Calculated properties

PET-MAD-S 1.6 (machine-learned potential) predicts that In5Cu (P-3m1) has a GH of 1.96 GPa, a Hill-averaged Young's modulus of 5.80 GPa, an elastic stiffness constant C11 of 45.23 GPa, an elastic stiffness constant C12 of 40.25 GPa, an elastic stiffness constant C13 of 45.43 GPa and an elastic stiffness constant C33 of 59.61 GPa.
r²SCAN predicts that α-Pt2Si ((100) in-plane biaxial strain of +1.2%) has an electronic DOS in a window of about ±0.2 eV centered on the Fermi energy of 0.233 states/eV per atom, a Fermi velocity averaged over the Fermi surface of 11.44 10⁵ m/s, an energy difference ΔE with respect to the unstrained lattice of 3.444 meV/atom and an average in-plane normal stress (+ tensile, − compressive) of 2.826 GPa.
PBEsol gives Zr2Ga (P63/mmc) (remark: without LO-TO splitting) a maximum zone-center phonon frequency (no LO-TO splitting) of 221 1/cm.
WC predicts that Al3PAsSb (P3m1) has a hole effective mass mh* harmonically averaged over directions of 0.244 m0.
r2SCAN+D4 gives Cs2AgCl7 (I4/mmm) an atomic volume of 31 A^3/atom.
r²SCAN predicts that ordered AgGa2.5Al0.5 (I4/mmm) has a theoretical density of 7.086 g/cm³, an average nearest-neighbor distance of 2.893 Å, a cell parameter a of 5.857 Å, a c lattice constant of 8.078 Å and an avg. NN distance at the Ga site (12 neighbors) of 2.905 Å.
r²SCAN gives Mg3CdZn2O6 (P3m1) a wavenumber of the lowest-lying optical phonon at the Brillouin zone centre (negative if imaginary) of 41.42 1/cm, a κl,avg (300 K) of 16.54 W m⁻¹ K⁻¹, a κ_lat ⊥ c at 300 K of 22.85 W m⁻¹ K⁻¹ and an average lattice thermal conductivity of the isotopically pure crystal at 300 K of 17.71 W m⁻¹ K⁻¹.
r²SCAN gives SrLaPt4 (C2/m) an electronic DOS in a window of about ±0.4 eV centered on the Fermi energy of 0.609 states/eV per atom and a maximum phonon frequency at Γ (simulation cell) of 195.1 1/cm.